First-principles data

an interstitial oxygen impurity at the (113) twin interface in C54 TiSi2 (areal solute density 1.4 atoms/nm², lattice parameters ordered a < b < c) was studied in PBEsol + Landauer transport (remark: the same calculation in r2SCAN missed its lab check on pure metals' clean boundaries; may not be converged), where its impurity-induced excess boundary resistance (resistance × area) equals 0.25 fΩ m², its resistance–area product (RA) equals 1.91 fΩ m², its mean electron reflection probability equals 53.4 % and its conductance per area from the Landauer formula equals 0.2800 ×10¹⁵ S/m².
the reaction Ir(cyclo[CCH2CH2CHCHCH2CH2CH])* → Ir* + cyclo[CCH2CH2CHCHCH2CH2CH]* on Ir(111) precovered with 3.9 C per nm² (1.03 nm² cell) was studied in r²SCAN+rVV10//rev-vdW-DF2 (remark: this method puts whole depositions too far uphill; the layer rearranges into a higher form than its reference, and a lower one may exist; the search may have missed a lower arrangement of the layer), where its reaction energy at infinite separation of the adsorbed species equals 1.58 eV.
The reaction N-H* + Hf(MeCp)2Me2 → N-Hf(MeCp)Me2* + MeCpH (Hf(MeCp)2Me2 = dimethylbis(methylcyclopentadienyl)hafnium) on a-Si3N4 surface bearing 4.3 NH2 groups and 4.3 NH groups per nm² (simulation cell cross-section 2.33 nm²) was studied in r²SCAN+rVV10 (remark: this method missed its lab check on barriers; its edge-sharing tetrahedra may be unusually reactive; one patch of a glass that a learned potential made; the slab has a lower form), where its E_a from the adsorbed state equals 1.88 eV and its transition-state energy relative to the separated reactants equals 0.99 eV.
the reaction Co(CO)3(NO)* → Co(CO)3* + NO* on Co/Si-terminated CoSi(100) precovered with 6.8 Cl per nm² (cell cross-section 1.17 nm^2) was studied in harmonic transition-state theory on r²SCAN+rVV10//rev-vdW-DF2 (remark: the same calculation in rev-vdW-DF2 missed its lab check on clean surfaces' barriers; the surface itself rearranges; a bond is so stretched that an adsorbate may be little more than its pieces; the layer rearranges into a higher form than its reference, and a lower one may exist; the slab's lower magnetic state isn't used; may be too fast, as any rise to the separated fragments isn't counted), where its log10 of the rate constant of the forward reaction in s⁻¹ at 200 °C equals -2.0, its log10 of the rate constant of the forward reaction in s⁻¹ at 300 °C equals 0.6 and its log10 of the rate constant of the forward reaction in s⁻¹ at 400 °C equals 2.4.
An O atom (bonded to 4 In; 3.60 Å from the defect) at interstitial H (charge -1; as a hydroxyl; nearest metals Zn at 2.3 Å, In at 2.5 Å, Ga at 2.6 Å, In at 2.8 Å and In at 3.4 Å) in amorphous indium gallium zinc oxide with an atomic ratio of In:Ga:Zn = 3:2:1 was studied in LAK on r²SCAN geometries (remark: such values missed their lab check; a learned potential made the glass; it may ionize in a larger cell; metals trap two of the electrons, and in HSE06 such forms are almost never as stable as charge +1), where its electric quadrupole coupling constant C_Q of the O-17 nucleus equals 2.35 MHz.
the reaction Ru(cyclo[C(CHCH3)CHCHCHCH])(EtCp)* → Ru(EtCp)* + cyclo[C(CHCH3)CHCHCHCH]* on Ru(0001) was studied in r²SCAN+rVV10//rev-vdW-DF2 (remark: this method puts whole depositions too far uphill), where its reaction energy at infinite separation of the adsorbed species equals -0.89 eV.
Within r²SCAN-D4/SMD//B3LYP-D4 with no outer waters, the aqueous conversion of [MoF2(OH)3(H2O)]⁻ (distorted octahedral, triplet) to [MoF2(OH)3]⁻ (trigonal bipyramidal, triplet) (any H2O consumed or released counted as liquid water) (remark: not checked against measurements) is found to have a standard Gibbs energy difference (products − reactants) at 25 °C of -9.7 kJ/mol.
C on Si's site next to interstitial Cl in diamond cubic Si [Fd-3m] (in its lowest form at each charge) was studied in r²SCAN, where its lowest eigenvalue of the elastic dipole tensor in charge state +1, with the Fermi level at the VBM (positive for lattice expansion) equals -10.2 eV, its intermediate principal value of the elastic dipole tensor (positive = expansive) for charge state +1, Fermi level at the VBM equals -9.0 eV and its maximum principal elastic dipole, charge +1, E_F − E_VBM = 0 (positive for expansion) equals 12.8 eV.
Within scalar-relativistic ωB97M-V, an isolated pair of neutral Ni and Mo atoms (lowest electronic state found, relative to the separate atoms) (remark: not checked against measurements) is found to have an interaction energy ΔE_int at 0.6 Å of 1012.0 eV, an interaction energy ΔE_int at 0.7 Å of 542.8 eV, an interaction energy ΔE_int at 0.8 Å of 305.0 eV, an interaction energy ΔE_int at 0.9 Å of 178.8 eV, an interaction energy ΔE_int at 1 Å of 107.6 eV and an interaction energy ΔE_int at 1.1 Å of 65.16 eV.
the gas-phase ligand exchange ScCp3 + AlH3 → ScHCp2 + AlH2Cp was studied in PBE0-D3(BJ)//ωB97X-D3(BJ) (remark: not checked against measurements), where its enthalpy of reaction at 298 K equals 21.9 kJ/mol.
the gas-phase dissociation of the weakly bound complex CHClBr2⁻ into CHClBr and Br⁻ was studied in ωB97M-V//ωB97X-D3(BJ) (remark: not checked against measurements), where its 0 K dissociation energy equals 0.49 eV.
Within ωB97X-D3(BJ), gaseous ZnCl(OSiH3) (name: chloro(siloxo)zinc) is found to have a stockholder (Hirshfeld) charge on Zn of 0.64 e, a stockholder (Hirshfeld) charge on Cl of -0.28 e and a Hirshfeld charge on the siloxo ligand of -0.36 e.
H trapped at a vacancy of Ru in RuSi [Pm-3m] (H next to 1 Ru and 4 Si) was studied in r²SCAN (remark: not checked against measurements), where its E_b of interstitial H to the vacancy (no ZPE, E_b > 0 for attraction) equals 1.00 eV and its E_b of interstitial H to the vacancy (with ZPE, E_b > 0 for attraction) equals 1.03 eV.
An O atom (neighbours Zn at 1.98 Å (which has 5 O), Zn at 2.09 Å (4 O), In at 2.14 Å (4 O), In at 2.36 Å (3 O); 3.03 Å from the defect) at an O vacancy holding one H (charge -1; as H on metal; the missing O was bonded to 2 In, 1 Ga and 1 Zn; nearest metals Zn at 1.6 Å, Ga at 2.2 Å, In at 2.4 Å, Ga at 3.1 Å and In at 3.3 Å) in amorphous InGaZnO4 was studied in r²SCAN (remark: such values missed their lab check; a learned potential made the glass; metals trap two of the electrons, and in HSE06 such forms are almost never as stable as charge +1), where its electric quadrupole coupling constant C_Q of the O-17 nucleus equals -4.35 MHz and its asymmetry parameter of the nuclear quadrupole interaction equals 0.57.
Within PBEsol ΔSCF on r²SCAN geometries, interstitial O adjacent to P at the Ge position (O_{i}–P_{Ge}) in zinc-blende SiGe (an ordered alloy, charge +1, atom: P with 4 Si at 2.29 to 2.37 Å and 1 O at 2.80 Å, part of the defect) (remark: such values missed their lab check, which had only other elements; one k-point can split like atoms by about 0.3 eV) is found to have a P 2p core-level binding energy shift relative to substitutional P on the Ge site in charge state +1 of -0.20 eV.
A C monovacancy adjacent to a C monovacancy (V_{C}–V_{C}) in 4H-silicon carbide (C(h) and C(k) sites, total magnetization 0 μ_B (q = +2) and 1 μ_B (q = +1)) was studied in HSE (remark: such barriers missed their lab check, and real ones can be far lower), where its Marcus barrier for electron capture in charge state +2 equals 0.77 eV, its ΔE_b for hole capture, q = +1 (classical, from potential energy curves along the configuration coordinate) equals 0.36 eV and its hole capture barrier from Marcus theory (initial charge state +1) equals 0.26 eV.
Within r²SCAN with semicore states, a Ga atom (bonded to 4 O at 1.82 to 1.88 Å) in amorphous indium gallium zinc oxide with an atomic ratio of In:Ga:Zn = 1:1:4 (pristine structure from quench run 1) (remark: such values missed their lab check; a learned potential made the glass) is found to have a ⁷¹Ga NMR quadrupolar coupling parameter C_Q of 16.9 MHz.
Within optB88-vdW//r²SCAN+rVV10, the reaction Hf(MeCp)2Me(OMe) → Hf(MeCp)2(OMe)* + Me* (Hf(MeCp)2Me(OMe) = methoxo(methyl)bis(methylcyclopentadienyl)hafnium) at a full inhibitor layer of aniline (bound by aniline → C6H6N* + ½ H2; 5.4 per nm²), less one molecule per cell, on bare (111) face of copper (simulation cell cross-section 1.48 nm²) (remark: not checked against measurements; a surface atom is drawn up, over an unknown barrier) is found to have a reaction energy from the separated reactants to the adsorbed products of 1.02 eV.
an Na atom dissolved interstitially in amorphous Ru37Ta37N26 (atom relaxed after insertion at the largest voids, unweighted mean over sites) was studied in RPBE on r²SCAN geometries (remark: not checked against measurements; a learned potential made the glass), where its solution energy with bulk sodium as the reference state equals 1.58 eV.
Within r²SCAN, an Cu atom dissolved interstitially in amorphous ZrO2 (E_F at midgap) (remark: not checked against measurements; a learned potential made the glass) is found to have a thermodynamically stable charge state of 1 e.
acetic acid adsorbed on bare MgO(100) (coverage 0.71 per nm², reacted: split into C2H3O2 (on Mg) and H (on O), 1 O-H bond opened) was studied in ωB97M-V//r²SCAN+rVV10 (remark: other products may be lower), where its energy of reactive adsorption from the gas phase, negative for exothermic adsorption equals -1.57 eV.
Within LAK, interstitial B in a stack of amorphous SiO2 between Mo(110) electrodes with 1.8 more O per nm² (1.7 Å from the electrode's outer plane at interface 1, 8.9×10¹³ per cm²) (remark: one site in one model; includes a wider rearrangement of the stack; another form of the defect shifts it differently; only its sign was checked against measurements) is found to have an electron barrier shift (positive for an increase in effective work function) of -0.28 eV.
Within PBE0-D3(BJ)//ωB97X-D3(BJ), the reactant-side complex (gas-phase protolysis, ZrCl4 + H2O2 → Zr(OOH)Cl3 + HCl) (total electron spin 0) (remark: not checked against measurements) is found to have a H(298 K) − ΣH(free reactants, 298 K) of -55.4 kJ/mol.
the aqueous cleavage of the Si-O bond of Si(OSiH3)2(CH3)-OSiH3 (a cluster model of a low-k organosilicate) by water (helped by ethylenediamine) (3 further explicit waters, etchant at 1 mol/L, associative path) was studied in LC-ωPBE-D3(BJ)/SMD//B3LYP-D4 (remark: this method missed its lab check), where its Gibbs free energy barrier at 25 °C (largest rise from the reactants or any preceding minimum) equals 62.6 kJ/mol and its lg(k/s⁻¹) per bond from Eyring theory at 25 °C and c(etchant) = 1 mol/L equals 1.8.
A Zn atom (neighbours O at 1.92, 1.97, 2.03 and 2.44 Å; nearest metal Zn at 2.84 Å; 3.95 Å from the defect) at an O vacancy (charge +2; the missing O was bonded to 3 In and 1 Ga; nearest metals Ga at 1.6 Å, In at 2.1 Å, In at 2.5 Å, In at 2.8 Å and In at 3.3 Å) in amorphous indium gallium zinc oxide with an atomic ratio of In:Ga:Zn = 4:1:1 was studied in HSE06 on r²SCAN geometries (remark: such values missed their lab check; a learned potential made the glass), where its ⁶⁷Zn C_Q equals 37.0 MHz and its asymmetry parameter of the nuclear quadrupole interaction equals 0.20.
Within r²SCAN+rVV10, the reaction [C2H3O2]* + Ru(EtCp)(NC4H4) → EtCp* + [C2H3O2]Ru(NC4H4) (Ru(EtCp)(NC4H4) = (ethylcyclopentadienyl)(pyrrolyl)ruthenium) at a full inhibitor layer of acetic acid (bound by AcOH + OH* → C2H3O2* + H2O; 3.4 per nm²), less one molecule per cell, on a-SiO2 with a surface OH coverage of 4.1 per nm² (simulation cell cross-section 1.45 nm²) (remark: not checked against measurements; one patch of a glass that a learned potential made; the slab has a lower form) is found to have a reaction energy from the separated reactants to the adsorbed products of 1.38 eV and a net reaction energy with reactants and products at infinite separation of 2.96 eV.
Within r²SCAN, an In atom (bonded to 5 O and 1 H; to 6 O without the defect; 2.29 Å from the defect) at an O vacancy holding two H (charge 0; as two H on metals; the missing O was bonded to 4 In; nearest metals In at 2.0 Å, In at 2.2 Å, In at 2.3 Å, In at 2.6 Å and In at 3.7 Å) in amorphous In2O3 (remark: not checked against measurements; a learned potential made the glass; with the core hole its sign may differ) is found to have an In 1s BE shift (initial state only) vs. mean In BE of the defect-free film of 0.09 eV and a defect-induced initial-state shift in the In 1s binding energy of the same atom of 0.34 eV.
H2O_ad → OH_ad + H_ad on δ-Ni2Si (100) (Ni-terminated, axes b < a < c) was studied in RPBE//rev-vdW-DF2 (remark: not checked against measurements), where its reaction energy at infinite separation of the adsorbed species equals -0.11 eV.
Within PBEsol + SOC + Landauer transport, a contact between two (0001) faces of TaSi2 in the C40 structure with 6.7 fluorine atoms per square nanometer in between (layers listed bottom to top, close-packed directions aligned) (remark: the same calculation in r2SCAN missed its lab check on sharp joins of pure metals; an idealized interface) is found to have a resistance–area product (RA) of 5.36 fΩ m², a mean electron reflection probability of 64.6 % and a conductance per area from the Landauer formula of 0.1205 ×10¹⁵ S/m².
Within rev-vdW-DF2, the reaction SiBr* → Br* + Si* on Si-terminated hexagonal MoSi2(10-11) (remark: not checked against measurements; the surface itself rearranges) is found to have a reaction energy at infinite separation of the adsorbed species of -0.26 eV.
O trapped at a vacancy of Al in Mo3Al [Pm-3n] was studied in RPBE on rescaled r²SCAN geometries (remark: not checked against measurements), where its log10 of the vacancy-to-host-atom ratio at which half of the oxygen is trapped at 100 °C equals -23.1, its log10 of the vacancy-to-host-atom ratio at which half of the oxygen is trapped at 400 °C equals -13.0 and its log10 of the vacancy-to-host-atom ratio at which half of the oxygen is trapped at 800 °C equals -8.2.
Cl incorporated on the Al sublattice in OsAl [Pm-3m, #221] was studied in LAK + defect scattering theory (remark: not checked against measurements; spin-orbit coupling would change it), where its dρ_0/dc (c → 0) equals 2.93 μΩ cm per at.%.